Calculations on a two-dimensional (2D) nanosheet of AuF2 with DFT-HSE06 (remark: doubtful: this k-mesh is coarse for a metal) yield an E_vac − E_F of 6.43 eV. Calculations on B2 MgAu (Pm-3m) with DFT-PBE yield a D(E) averaged from about 0.2 eV below to about 0.2 eV above E_F of 0.289 states/eV per atom and a mean carrier speed at the Fermi energy of 13.36 10⁵ m/s. Calculations on orthorhombic V8Co2O15F5 (Amm2, #38) with DFT-r2SCAN yield a total magnetic moment per atom of 0.50 μB per atom. Calculations on Hg5S4Se (I-4m2) with PBEsol+U yield a calculated energy gap of 0.00 eV. Calculations on orthorhombic LiMnAsO4 (Pnma, #62) with PBE+U yield a V/N of 12.1 Å³/atom. Calculations on hexagonal AgB (P6_3/mmc, #194) with PET-OMAD-S (machine-learned potential) yield a V/N of 12.2 Å³/atom. Calculations on trigonal YInGa2O6 (P-3m1, #164) with SCAN yield an effective mass of electrons of 0.31 m_0. With DFT (LDA), we obtain for orthorhombic ordered In0.5Al0.5Sb (Amm2, #38) ([100]–[010] shear strain: +4.5%) a calculated energy gap of 0.00 eV. With DFT-PBEsol, we obtain for trigonal In6AsSb5 (P3m1, #156) (+1% biaxial strain parallel to (0001)) a V/N of 34.0 Å³/atom. With DFT-r2SCAN, we obtain for monoclinic Cd3Cr2Si4O14 (C2, #5) a total magnetic moment per atom of 0.26 μB per atom. Calculations on Sn2S3Te (P3m1) (+1.2% biaxial strain in the (0001) plane) with PBE+D3(BJ) yield a cell length a of 3.792 Å, a lattice parameter c of 23.97 Å, a volumetric mass density of 5.133 g cm⁻³, a mean distance to the closest neighbouring atom of 2.671 Å, a smallest first-neighbour distance of tin of 2.612 Å and a d_max from Sn to its first coordination shell of 2.924 Å. Calculations on monoclinic NbVGa6 (C2/m, #12) with MACE-MPA-0 (machine-learned potential) (remark: without LO-TO splitting) yield a highest phonon wavenumber at q = 0 (without LO–TO splitting) of 212 cm^-1.